reaction Al(CH3)3* → Al(CH3)2* + CH3* on Al-terminated γ-TiAl(110) precovered with 3.7 CH3CH(CH3)O per nm², 1.37 nm² cell / rev-vdW-DF2 (remark: this method missed its lab check on clean surfaces' barriers; an adsorbed state may be short-lived; it may split as it lands; the layer rearranges into a higher form than its reference, and a lower one may exist; the search may have missed a lower arrangement of the layer; the barrier may be far too high, as the top wasn't joined to the reactant; no saddle, as the path falls straight to the products) / energy of the proposed path's top above the adsorbed reactant 0.53 eV
wurtzite GaN (P63mc), Zn on Ga's site next to Zn on Ga's site, charge 0, spin 1, about Cs symmetry, nucleus: Zn with 4 N at 1.99 to 2.06 Å, part of the defect, 2.06 Å from the atom with the most spin, mean of 2 alike / HSE06 (remark: probably depends on the cell's size; the isotropic part lacks core polarization) / principal ⁶⁷Zn hyperfine value (smallest in size) -22.5 MHz / principal ⁶⁷Zn hyperfine value (middle in size) -29.1 MHz / principal ⁶⁷Zn hyperfine value (largest in size) -33.1 MHz
o-HfO2 (Pca21), defect pair of substitutional scandium on the hafnium site and substitutional fluorine on the oxygen site, in its lowest form at each charge / DD-r2SCAN (remark: not checked against measurements) / relaxation volume (charge -2, Fermi level at the valence band top) 5.2 Å³ / relaxation volume (charge -2, Fermi level at the conduction band bottom) 1.6 Å³ / slope of the formation energy with tensile biaxial strain in the (001) plane (charge -2, Fermi level at the valence band top) 12 meV/% / slope of the formation energy with tensile strain under uniaxial stress along [100] (charge -2, Fermi level at the valence band top) 41 meV/%
SiH4 adsorbed on Si-terminated tetragonal WSi2(112) precovered with 18.5 W per nm², 1.24 nm² cell / r2SCAN+rVV10//rev-vdW-DF2 (remark: the same calculation in rev-vdW-DF2 missed its lab check on clean surfaces; an adsorbed state may be short-lived; it may split as it lands; the layer is metastable; it binds differently on the clean surface) / change in adsorption energy from the clean surface (positive if weaker) -2.85 eV
gas-phase ligand exchange PtH2(MeCp)(CH3) + AlH3 → PtH3(MeCp) + AlH2(CH3) / r2SCAN-D4//ωB97X-D3(BJ) (remark: not checked against measurements; part of the path wasn't followed, so the barrier may be higher) / transition-state enthalpy at 298 K (relative to the separated reactants, singlet path, step 2 of 2) -52.2 kJ/mol
Re segregated at the Σ5 (210)[001] symmetric tilt grain boundary in fcc Cu, one solute atom per 0.86 nm² / r²SCAN (remark: not checked against measurements) / free-surface segregation energy from a substitutional site in bulk Cu (negative if bound) (solute left where the cleavage finds it) 1.21 eV
a single Hf adatom on Rh(100) / r2SCAN+rVV10 (remark: the program warned about an electronic state) / distance to the nearest Rh atom (at the easiest hop's saddle) 2.30 Å / height above the clean surface's outermost atom (at the easiest hop's saddle) 1.82 Å / Bader charge (at the easiest hop's saddle) 1.27 e / magnitude of its Hirshfeld spin moment (at the easiest hop's saddle) 0.00 μB
gas-phase ligand exchange Ni(EtCp)2 + AlCl3 → Ni(EtCp)Cl + Al(EtCp)Cl2 / transition-state theory with Eckart tunneling on PW6B95-D3(BJ)//ωB97X-D3(BJ) (remark: not checked against measurements; overstated, as the saddle lies below the reactants) / log10 of the rate constant in cm³ molecule⁻¹ s⁻¹ (100 °C, high-pressure limit) -14.5 / log10 of the rate constant in cm³ molecule⁻¹ s⁻¹ (200 °C, high-pressure limit) -13.2 / log10 of the rate constant in cm³ molecule⁻¹ s⁻¹ (300 °C, high-pressure limit) -12.7 / log10 of the rate constant in cm³ molecule⁻¹ s⁻¹ (400 °C, high-pressure limit) -13.0